DFT results

PBEsol predicts that In2NP [P3m1] has a formation energy of 0.06 eV/atom. TPSS predicts that rhombohedral ordered NiGe0.25Si0.75 [R3] (-1.2% (0001) biaxial strain) has a density of states within about 0.2 eV of the Fermi level of 0.352 states/eV per atom. r²SCAN predicts that rhombohedral HfSi4CGe4 [R3m] (P = 2.5 GPa) has a theoretical band gap of 0.00 eV. PBEsol predicts that hexagonal ThNi5 [P6/mmm] ((0001) plane strained biaxially by +1.5%, remaining dimensions unchanged) has a density of states within about 0.2 eV of the Fermi level of 1.084 states/eV per atom, a spin polarisation near the Fermi level of -25.61 %, a largest spin moment on one atom of 0.271 μB, an energy relative to the unstrained cell of 7.683 meV/atom and a mean in-plane stress, positive in tension of 5.822 GPa. PBE predicts that hexagonal Cr2CO [P-6m2] (remark: doubtful) has a lattice constant a of 2.718 Å, a lattice constant c of 5.321 Å, a density of 6.440 g/cm³ and a mean distance to the nearest neighbour of 2.032 Å. HSE06@PBE gives monoclinic Ga6Se5S [Cm] a theoretical smallest direct gap of 1.657 eV. PBEsol predicts that TaWN2 [Pmm2] (+1% biaxial strain in the (010) plane) has a lowest optical phonon at the zone centre (negative if imaginary) of 131.6 cm⁻¹. BLYP gives NbVO4 [I-4m2] a net magnetic moment of 0.31 μB/atom.